Task: estimate the PBEsol result for a neutral P vacancy in Nb2CP (space group P63/mmc) (32-atom cell).
Answer: density of states N(E) averaged over approximately EF ± 0.4 eV 0.369 states/eV per atom

Task: estimate the r²SCAN result for Zr5Ga3 (space group I4/mcm).
Answer: cell parameter a 10.88 Å, lattice constant c 5.396 Å, crystallographic density Dx 6.916 g/cm³, average distance from each atom to its closest neighbor 2.812 Å and minimum atomic pair distance r_min 2.698 Å